First-principles data

reaction Rh(cod)(Cp)* → Rh(cyclo[CH2CH2CHCHCH2CHCHCH])(Cp)* + H* on Rh(111) precovered with 7.6 CO per nm², 1.57 nm² cell, cod: 1,5-cyclooctadiene by RPBE//rev-vdW-DF2 (remark: the barrier may be too high, as the path starts above the reactants' lowest state; any barrier to entering the layer is left out) => energy of the transition state relative to the gas-phase reactant 0.81 eV
reaction SiH3CH3* → CH3* + SiH3* on Si-terminated MnP-type RhSi(011) (axes b < a < c) precovered with 8.8 CH3 per nm², in-plane cell area 1.58 nm² by r2SCAN+rVV10//rev-vdW-DF2 (remark: the same calculation in rev-vdW-DF2 missed its lab check on clean surfaces' barriers; the layer has a lower arrangement that the search missed; counts from the reactant's rearranged layer; the top may be too high, as its layer is in a higher form than the reactant's; the search may have missed a lower arrangement of the layer; only an estimate, as no saddle converged) => energy of the transition state relative to the gas-phase reactant 3.29 eV